We ran rev-vdW-DF2 on the reaction Ru(C2H5)Cp(CO)2* → Ru(C2H5)(CO)2* + (Cp)* on Ru(10-15) precovered with 1.8 (Cp) per nm² (supercell area of 1.69 nm²) (remark: this method missed its lab check on clean surfaces' barriers; the barrier may be far too high, as the path may not begin at the reactant's lowest pose; DFT didn't follow the whole path; it binds differently on the clean surface; the clean surface's value is doubtful) and found that its energy of the transition state less that on the clean surface, both relative to the gas is 0.99 eV.

When the reaction IrCp(CO)2* → Ir(CO)2* + (Cp)* on Ir(111) precovered with 7.4 O per nm² (supercell area of 1.61 nm²) is calculated with optB88-vdW//rev-vdW-DF2 (remark: the same calculation in rev-vdW-DF2 missed its lab check on clean surfaces' barriers; the barrier may be far too high, as the path may not begin at the reactant's lowest pose; DFT didn't follow the whole path; it binds differently on the clean surface), the energy of the transition state less that on the clean surface, both relative to the gas is 1.97 eV.

When the elementary step SiH2I2* → SiH2I* + I* on the I-precovered (5.9 per nm²) Si-terminated Mo3Si(110) surface (supercell area of 1.35 nm²) is calculated with r²SCAN+rVV10//rev-vdW-DF2 (remark: the same calculation in rev-vdW-DF2 missed its lab check on clean surfaces' barriers; only an estimate, as no saddle converged; it binds differently on the clean surface), the energy of the transition state less that on the clean surface, both relative to the gas is 3.33 eV.

When the reaction Rh(MeCp)(chd)* → Rh(chd)* + (MeCp)* on Rh(111) precovered with 1.3 (MeCp) per nm² (1.57 nm² cell, chd: 1,3-cyclohexadiene) is calculated with rev-vdW-DF2 (remark: this method missed its lab check on clean surfaces' barriers; the clean surface's value is doubtful; the saddle is mainly another motion than the bond's breaking), the energy of the transition state less that on the clean surface, both relative to the gas is 0.59 eV.

We ran optB88-vdW//rev-vdW-DF2 on the reaction Ni(CH2CHCH2)(Cp)* → Ni(Cp)* + CH2CHCH2* on Ni/Si-terminated NiSi(111) precovered with 5.2 Cl per nm² (supercell area of 1.16 nm²) (remark: the same calculation in rev-vdW-DF2 missed its lab check on clean surfaces' barriers; the layer rearranges into a higher form than its reference, and a lower one may exist; the search may have missed a lower arrangement of the layer; it binds differently on the clean surface) and found that its energy of the transition state less that on the clean surface, both relative to the gas is 1.58 eV.

We ran r²SCAN+rVV10//rev-vdW-DF2 on SiH2I2* → SiHI2* + H* on Co/Si-terminated CoSi(100) with 0.6 iPr-dad per nm² (1.56 nm² cell, iPr-dad: 1,4-diisopropyl-1,4-diazabutadiene) (remark: the same calculation in rev-vdW-DF2 missed its lab check on clean surfaces' barriers; the slab's lower magnetic state isn't used; the clean surface's value is doubtful; the clean surface's cell may differ in width) and found that its energy of the transition state less that on the clean surface, both relative to the gas is -0.58 eV.

We ran optB88-vdW//rev-vdW-DF2 on dissociation of adsorbed AlH(CH3)2 into Al(CH3)2* and H* on Al-terminated Al3Ti(110) bearing 3.6 N(CH3)2 per nm² (supercell area of 1.4 nm²) (remark: the same calculation in rev-vdW-DF2 missed its lab check on clean surfaces' barriers; the layer rearranges into a higher form than its reference, and a lower one may exist; only an estimate, as no saddle converged; it binds differently on the clean surface) and found that its energy of the transition state less that on the clean surface, both relative to the gas is -0.14 eV.

We ran RPBE//rev-vdW-DF2 on the reaction SiHCl3* → SiHCl2* + Cl* on Ru/Si-terminated CsCl-type RuSi(110) with 16.5 Ru per nm² preadsorbed (supercell area of 0.97 nm²) (remark: the program warned about an electronic state; the saddle is mainly another motion than the bond's breaking; the clean surface's value is doubtful; further bonds break past the saddle) and found that its energy of the transition state less that on the clean surface, both relative to the gas is -0.94 eV.

When splitting of Si3H8* into SiH3SiH2SiH2* and H* on Si-terminated RhSi(011) in the MnP structure type, indexed with b < a < c, precovered by 12.6 Si per square nanometre (supercell area of 1.58 nm²) is calculated with optB88-vdW//rev-vdW-DF2 (remark: the same calculation in rev-vdW-DF2 missed its lab check on clean surfaces' barriers; the search may have missed a lower arrangement of the layer; the clean surface was searched harder than the layer; it binds differently on the clean surface), the energy of the transition state less that on the clean surface, both relative to the gas is 0.55 eV.

We ran optB88-vdW//rev-vdW-DF2 on the reaction SiH3N(CH3)2* → SiH2N(CH3)2* + H* on Si-terminated PtSi(011) (axes b < a < c) precovered with 3.8 CH2CHCH2 per nm² (supercell area of 1.58 nm²) (remark: the same calculation in rev-vdW-DF2 missed its lab check on clean surfaces' barriers; it binds differently on the clean surface) and found that its energy of the transition state less that on the clean surface, both relative to the gas is 0.82 eV.

We ran RPBE//rev-vdW-DF2 on the reaction HCl* → Cl* + H* on Al/Rh-terminated RhAl(110) precovered with 8.9 O per nm² (1.01 nm² cell) (remark: the saddle has no imaginary mode on a rigid slab; the surface itself rearranges; may include a further rebuilding of the surface; the clean surface's value is doubtful) and found that its energy of the transition state less that on the clean surface, both relative to the gas is -0.09 eV.

We ran optB88-vdW//rev-vdW-DF2 on the reaction Ru(acac)2(CO)2* → Ru(acac)(CO)2* + acac* on Al-terminated RuAl(100) precovered with 14.9 Al per nm² (1.61 nm² cell, acac: acetylacetonate) (remark: the same calculation in rev-vdW-DF2 missed its lab check on clean surfaces' barriers; the layer is metastable; the clean surface was searched harder than the layer; DFT didn't follow the whole path; it binds differently on the clean surface) and found that its energy of the transition state less that on the clean surface, both relative to the gas is 2.43 eV.

We ran rev-vdW-DF2 on SiH4_ads + Br_ads → SiH3_ads + HBr_ads on the Si-terminated tetragonal WSi2(112) surface pre-covered by 6.4 bromine atoms per square nanometre (supercell area of 1.24 nm²) (remark: this method missed its lab check on clean surfaces' barriers; the layer has a lower arrangement that the search missed; the barrier may be too high, as the path starts above the reactants' lowest state; the surface itself rearranges; the layer rearranges into a higher form than its reference, and a lower one may exist) and found that its energy of the transition state less that on the clean surface, both relative to the gas is 1.55 eV.

We ran optB88-vdW//rev-vdW-DF2 on the reaction Mo(C6H6)(CO)3* + O* → Mo(C6H6)(CO)2* + CO2* on Mo(110) precovered with 9.1 O per nm² (1.75 nm² cell) (remark: the same calculation in rev-vdW-DF2 missed its lab check on clean surfaces' barriers; the barrier may be far too high, as the path may not begin at the reactant's lowest pose; the clean surface's cell may differ in width; the clean surface's value is doubtful) and found that its energy of the transition state less that on the clean surface, both relative to the gas is 3.51 eV.

We ran rev-vdW-DF2 on the reaction CO* → C* + O* on Si-terminated TaSi2(10-12) precovered with 5.9 O per nm² (supercell area of 1.53 nm²) (remark: this method missed its lab check on clean surfaces' barriers; the barrier may be too high, as the path starts above the reactants' lowest state; the surface itself rearranges) and found that its energy of the transition state less that on the clean surface, both relative to the gas is 0.27 eV.

When HI* → H* + I*, Al3Sc(111), Al/Sc-terminated, 6.0 I·nm⁻² pre-adsorbed (supercell area of 1.16 nm²) is calculated with rev-vdW-DF2 (remark: this method missed its lab check on clean surfaces' barriers; it binds differently on the clean surface; the clean surface's value is doubtful), the energy of the transition state less that on the clean surface, both relative to the gas is 0.34 eV.

We ran rev-vdW-DF2 on the reaction Nb(CH3)3Cl2* → Nb(CH2)(CH3)2Cl2* + H* on Si-terminated NbSi2(10-12) precovered with 6.5 CH3 per nm² (1.53 nm² cell) (remark: this method missed its lab check on clean surfaces' barriers; the barrier may be far too high, as the path may not begin at the reactant's lowest pose; the saddle has no imaginary mode on a rigid slab; the surface itself rearranges; the layer rearranges into a higher form than its reference, and a lower one may exist; may include a further rebuilding of the surface; it binds differently on the clean surface) and found that its energy of the transition state less that on the clean surface, both relative to the gas is 1.68 eV.

When SiCl4* → SiCl3* + Cl* on Si-terminated IrSi(011) (b < a < c) with 10.2 P nm⁻² preadsorbed (supercell area of 1.57 nm²) is calculated with optB88-vdW//rev-vdW-DF2 (remark: the same calculation in rev-vdW-DF2 missed its lab check on clean surfaces' barriers; DFT didn't follow the whole path; it binds differently on the clean surface), the energy of the transition state less that on the clean surface, both relative to the gas is -0.12 eV.

When the reaction CoCp(CO)2* → Co(cyclo[CCHCHCHCH])(CO)2* + H* on Si-terminated CoSi2(111) precovered with 6.1 I per nm² (supercell area of 1.49 nm²) is calculated with optB88-vdW//rev-vdW-DF2 (remark: the same calculation in rev-vdW-DF2 missed its lab check on clean surfaces' barriers; the layer rearranges into a higher form than its reference, and a lower one may exist; the search may have missed a lower arrangement of the layer; it binds differently on the clean surface), the energy of the transition state less that on the clean surface, both relative to the gas is 1.90 eV.

We ran r²SCAN+rVV10//rev-vdW-DF2 on MoF6* → MoF5* + F* on I-precovered, Si-terminated tetragonal MoSi2(112) (4.8 I/nm²) (supercell area of 1.24 nm²) (remark: the same calculation in rev-vdW-DF2 missed its lab check on clean surfaces' barriers; the surface itself rearranges; the layer rearranges into a higher form than its reference, and a lower one may exist; the clean surface's value is doubtful) and found that its energy of the transition state less that on the clean surface, both relative to the gas is 1.24 eV.

When the reaction Al(dmap)(CH3)2* → Al(dmap)(CH3)* + CH3* on Al-terminated θ-CuAl2(001) precovered with 3.3 dmap per nm² (1.83 nm² cell, dmap: 1-dimethylamino-2-propoxide) is calculated with r²SCAN+rVV10//rev-vdW-DF2 (remark: the same calculation in rev-vdW-DF2 missed its lab check on clean surfaces' barriers; the surface itself rearranges; the layer rearranges into a higher form than its reference, and a lower one may exist; it binds differently on the clean surface; the clean surface's cell may differ in width), the energy of the transition state less that on the clean surface, both relative to the gas is 2.89 eV.

When the reaction Ti(N(CH3)2)3(Cp)* → Ti(N(CH3)2)2(Cp)* + N(CH3)2* on Si-terminated C54-TiSi2(111) precovered with 13.2 H per nm² (supercell area of 1.82 nm²) is calculated with RPBE//rev-vdW-DF2 (remark: the surface itself rearranges; counts from the reactant's rearranged layer; the top may be too high, as its layer is in a higher form than the reactant's; the search may have missed a lower arrangement of the layer; may include a further rebuilding of the surface; it binds differently on the clean surface), the energy of the transition state less that on the clean surface, both relative to the gas is 0.80 eV.